First-principles data

Within HSE, the (001) facet of Zn2SiO4 (space group Pbca) (top layer 2 O, then Zn, from the bulk band edges) is found to have an E_vac − E_CBM of 3.8 eV.
The (10-1) surface of Y6AuS5 (space group C2/m) (ending in Y6AuS5 over Y6AuS5) was studied in r²SCAN, where its half the trace of the surface stress tensor (tensile positive) equals 1.7 N/m.
Within r²SCAN, the (10-11) facet of Li3In2 (space group R-3m) (top layer Li, then In, Li and In) is found to have an outward shift δz of outer Li atoms with respect to mid-slab of 0.31 angstrom.
Within HSE, interstitial H in K2Zr(BO3)2 (space group R-3m) is found to have a transition level (−/+) above E_v of 3.40 eV and a transition level (−/+) below E_c of 1.90 eV.
A V_Sr^{×} center in SrRuO3 (space group C2221) (4a site (0.03, 0, 0), Sr-rich conditions) was studied in r²SCAN, where its E_form equals 6.1 eV.
Within r²SCAN, the (0001) facet of Sc5Si3 (space group P63/mcm) (top layer 2 Sc, then Sc3Si3) is found to have a vacuum work function of 2.4 eV.
Within HSE, an Ag_Hg center in alpha-HgS is found to have a photoluminescence linewidth at 300 K for recombination of a conduction-band electron with the defect in charge state 0 of 0.34 eV.
Within HSE, the (010) facet of ordered Mg0.5Zn0.5S (space group Pna21) (top layer MgZnS2, then MgZnS2, pattern: 2 of 2 that end so, from the bulk band edges) is found to have an E_vac − E_CBM of 2.9 eV.
N migration by the interstitial mechanism in Si (diamond-cubic, charge -1) was studied in CCSD(T) embedded in RPA+ (remark: HSE06's gap at that k-point is only 0.20 eV in one structure, and the RPA is unsure at small gaps; HSE06's own value at that k-point differs by 0.67 eV from that with the cell's usual sampling, so the defect's levels disperse or its state differs; The program warned of excitonic_instability), where its migration barrier in all three dimensions equals 0.40 eV.
Within r²SCAN with HSE06 band edges, a N_O center in K6Si2O7 (space group P21/c) (2a (0, 0, 0)) is found to have a no-phonon line energy for electron trapping by the defect in charge state 0 of 2.75 eV, a relaxation energy for electron capture in charge state 0 of 1.18 eV, an average phonon energy for electron capture in charge state 0 of 77 meV, a lower-bound estimate of the Huang–Rhys parameter S for electron trapping in charge state 0 of 15.3, a classical electron capture barrier for charge state 0 of 0.52 eV and a luminescence peak if a centre of charge 0 captures an electron radiatively of 1.57 eV.
Within r²SCAN+rVV10 with HSE06 band edges, N on Se's site in CsTeSe3 (space group P21/c) (site 4e at 0.12 0.6 0.47) (remark: further charges may be stable) is found to have an acceptor level (−/0) above E_v of 0.22 eV and an acceptor level (−/0) below E_c of 1.08 eV.
Ir on Hf's site in HfO2 (space group Pca21) was studied in r²SCAN with HSE06 band edges (remark: further charges may be stable), where its triple donor level (2+/3+) above E_v equals 0.61 eV, its triple donor level (2+/3+) below E_c equals 5.48 eV, its double donor level (+/2+) above E_v equals 0.93 eV, its double donor level (+/2+) below E_c equals 5.16 eV, its donor level (0/+) above E_v equals 1.77 eV and its donor level (0/+) below E_c equals 4.31 eV.